First-principles data

α-cristobalite SiO2(101) with 4.9 single silanols per nm², band of the umbrella of CH3 bonded to O (3 modes per cell) at the reacting site after the step O-H* + Si(nPr)(OMe)3 → O-Si(OMe)3* + C3H8, 1.6 nm² cell by rev-vdW-DF2 (remark: not checked against measurements; the product may have lower forms) => infrared intensity (per cell, field normal to the surface) 2.2 km/mol